Simulation summary

Mg₂Mo₃O₈ (No. 186)
functional: r2SCAN
1D RMS atomic displacement (O, 0 K): 5.1 pm
1D RMS atomic displacement (O, 300 K): 6.8 pm
1D RMS atomic displacement (Mg, 0 K): 4.8 pm
1D RMS atomic displacement (Mg, 300 K): 6.8 pm
1D RMS atomic displacement (Mo, 0 K): 2.9 pm
1D RMS atomic displacement (Mo, 300 K): 5.2 pm